DFT results

Calculations on Mg$_2$Ag$_4$ZnGa$_2$ (C2/m, no. 12) with DFT-r2SCAN yield an imaginary part of the interband dielectric function at 3 eV of 8.2 and an imaginary part of the interband dielectric function at 5 eV of 2.6. Calculations on (O2)Zn2F6 (P2/c) with r2SCAN+rVV10 yield a Bader partial charge averaged over Zn sites of 1.63 e, a Bader partial charge averaged over O sites of 0.27 e and a Bader partial charge averaged over F sites of -0.63 e. Calculations on pyrite-type RhO$_2$ with DFT-HSE06 yield a theoretical E$_{gap}$ of 0.0 eV. With r2SCAN+rVV10, we obtain for TiNiBi (Pmma, no. 51) a bare intraband plasma frequency ħω_p of 4.42 eV, a minimum unscreened ħω_p over polarizations of 1.46 eV, a lowest-energy plasmon of 15.31 eV, a solar absorptance at zero transmittance of 42 %, a visible light transmission (VLT) through a 10 nm film of 22 % and a hyperbolic bandwidth of 0.13 eV. Calculations on Nb$_2$Te$_3$ (P2$_1$/m, no. 11) with DFT-r2SCAN yield a reflectance dip wavelength of 520 nm and a reflectivity at the bottom of the spectral dip of 40 %. Calculations on SrPt$_4$Zn$_8$ (I4/mmm, no. 139) with DFT-r2SCAN yield a bulk elastic modulus of 121 GPa. With r2SCAN+U, we obtain for quadruple perovskite DyCu3Fe4O12 (Im-3) a maximum sphere-projected spin moment m$_s$ without 4f moments of 3.90 Bohr magnetons and a stabilization energy of the best altermagnetic state over the best competing magnetic state of -58 meV per magnetic atom. Calculations on Rb3Bi2ScSe6 (C2/m) with r2SCAN+rVV10 yield a heat of formation of -1.2 eV atom⁻¹. Calculations on Y$_4$Mg (R-3m, no. 166) with DFT-r2SCAN yield a ρλ figure of merit along the worst transport axis of 77.4 ×10⁻¹⁶ Ω m² and a current spin polarization of 8 %. Calculations on La2GaSb4 (P-4m2) with r2SCAN+rVV10 yield an imaginary part of the interband dielectric function at 0.5 eV of 34, an imaginary part of the interband dielectric function at 0.75 eV of 18, an imaginary part of the interband dielectric function at 1 eV of 14, an imaginary part of the interband dielectric function at 1.25 eV of 12, an imaginary part of the interband dielectric function at 1.5 eV of 12 and an imaginary part of the interband dielectric function at 2 eV of 14. Calculations on CaZnF4 (I41/a) with DFT-r2SCAN yield a magnitude of e²qQ/h at the Zn site of 9.05 MHz, a highest nuclear quadrupole resonance frequency of zinc of 2.72 MHz, a V$_{zz}$ at the F nucleus of 6.54 ×10²¹ V/m² and a F quadrupolar asymmetry parameter η$_Q$ of 0.23. Calculations on NH4Li2Be2F7 (Pnma) with DFT-r2SCAN yield a r2SCAN E$_g$ w/o SOC of 8.15 eV. With DFT-r2SCAN, we obtain for Y$_4$RhIn$_3$ (P4/mmm, no. 123) a volume-normalised absorption cross-section of a small spherical particle in water over 400–700 nm of 17 μm²/μm³ and a volume-normalised absorption cross-section of a small spherical particle in water over 700–1350 nm of 6.4 μm²/μm³. Calculations on KHg2RhF8 (P2/m) with DFT-r2SCAN yield an electron occupation of the 3p subshell per potassium atom of 6.0, an occupied K 3p band centre relative to the VBM of -11.25 eV, an electron occupation of the 5d subshell per mercury atom of 9.9, an occupied Hg 5d band centre relative to the VBM of -5.39 eV, an electron occupation of the 4d subshell per rhodium atom of 7.0 and an occupied Rh 4d band centre relative to the VBM of -1.87 eV. With DFT-r2SCAN, we obtain for Ca$_2$AuAl$_3$ (P6$_3$/mmc, no. 194) a Fermi-level density of states g(E$_F$) in the presence of SOC of 0.29 per eV per atom. With DFT-r2SCAN, we obtain for Pt$_3$Cu$_2$Ag (P-3m1, no. 164) a minimum platinum–copper bond distance d$_{min}$ of 2.63 Å and a distance between nearest silver atoms of 2.75 Å.